Computed values

Within PBEsol, SnTiGe2Te2 (space group P4mm, No. 99) (+1.2% [001] uniaxial strain) is found to have a volume of 22.0 Å³/atom. ScHf3N2S2 (space group P3m1, No. 156) was studied in HSE12s, where its volume equals 14.2 Å³/atom.